| crystal | functional | r(N–N) within the adsorbate [Å] |
|---|---|---|
| N2 adsorbed on Si-terminated MnP-type RhSi(011) (axes b < a < c) | rev-vdW-DF2 | 1.10 |
| N2 on Si-terminated CoSi2(111) | rev-vdW-DF2 | 1.10 |